crystal, symmetry, system, theory, WF [eV]
orthorhombic Nb4AlC2, Cmcm, (023) facet, r²SCAN, 3.72